[vdW-DF] Sc3IrRuTl (I4/mmm) (remark: doubtful: it includes the strain energy of another functional's geometry): mixing energy relative to Sc₃Ru₂Tl and Sc₃Ir₂Tl in the P4/mmm structure = -23.11 meV atom⁻¹